MoNbSe2Te2, 2D sheet, under an in-plane biaxial strain of -3% by MACE-MPA-0 (machine-learned potential) → E_strain 16.91 meV atom⁻¹, mean in-plane stress (σ_xx + σ_yy)/2 (negative in compression) -2.680 N/m